Crystal  Functional  Result
cubic ZrC(100) on cubic LiI(100)  r²SCAN+rVV10  shortest distance across 2.23 Å; interface dipole -0.254 eV
4H SiC(0001)B on orthorhombic InS(101), coincidence cell 2  r²SCAN+rVV10  shortest distance across 1.84 Å